formula & symmetry & case & functional & volume [Å³ per atom] \\
\hline
AlCu2Ni2 & I4/mmm, tetragonal & biaxially strained by +1% in the (001) plane & r2SCAN+rVV10 & 11.2 \\
AsGa3N3Sc & P3m1, trigonal & - & SevenNet-l3i5 (machine-learned potential) & 14.7 \\